Task: estimate the HSE result for Ba2TaPt4Si3 [P-4m2].
Answer: heat of formation -0.77 eV per atom

Task: estimate the HSE result for HgSnSeTe [P63mc] (remark: doubtful: it includes the strain energy of another functional's geometry).
Answer: heat of formation -0.18 eV per atom